DFT results

With r2SCAN meta-GGA, we obtain for Sn2InBa2 (C2/m) a colour CIELAB (L*) of 77, a colour CIELAB (a*) of 0.00, a colour CIELAB (b*) of -2 and a colour CIELAB (C*) of 2. Calculations on Ag6SnBi (Pmm2) with r2SCAN meta-GGA yield a colour CIELAB (L*) of 85, a colour CIELAB (a*) of 2, a colour CIELAB (b*) of 3 and a colour CIELAB (C*) of 3. Calculations on Al9Ni2Sr (P6/mmm) with r2SCAN meta-GGA yield a colour CIELAB (L*) of 85, a colour CIELAB (a*) of -2, a colour CIELAB (b*) of 1 and a colour CIELAB (C*) of 2. With r²SCAN+rVV10, we obtain for AgY4Te2Se (P2/m) a colour CIELAB (L*) of 63, a colour CIELAB (a*) of 3, a colour CIELAB (b*) of 7 and a colour CIELAB (C*) of 8. Calculations on TiAgTe3 (P2_1/m) with r²SCAN+rVV10 yield a colour CIELAB (L*) of 69, a colour CIELAB (a*) of 6, a colour CIELAB (b*) of 8 and a colour CIELAB (C*) of 10. Calculations on LiMgTl (P63/mmc) with r2SCAN meta-GGA yield a colour CIELAB (L*) of 87, a colour CIELAB (a*) of 5, a colour CIELAB (b*) of -1 and a colour CIELAB (C*) of 5. With r2SCAN meta-GGA, we obtain for RhW4Ta5 (P4/mmm) a colour CIELAB (L*) of 79, a colour CIELAB (a*) of 2, a colour CIELAB (b*) of 5 and a colour CIELAB (C*) of 6. With r2SCAN meta-GGA, we obtain for Fe2MgB4 (Immm) a colour CIELAB (L*) of 78, a colour CIELAB (a*) of 2, a colour CIELAB (b*) of 6 and a colour CIELAB (C*) of 6.